With RPBE ΔSCF on r²SCAN+rVV10 geometries, we obtain for a surface Ir atom (bonded to 9 Ir, and to Cl of the adsorbate; 1.2 Å below the adsorbate-free surface's top heavy atom) beside intact adsorbed SiH3Cl on Ir(111), with a quarter layer of O in fcc hollows (2×2) (coverage 0.98 per nm²) (remark: its lab check passed, but had no case like this; at best metastable, as a reacted form is lower) a core-level Ir 4f7/2 binding energy (from the Fermi level, calibrated to one measured line) of 60.32 eV and a core-level Ir 4f7/2 binding-energy shift (relative to the substrate's own line) of -0.49 eV.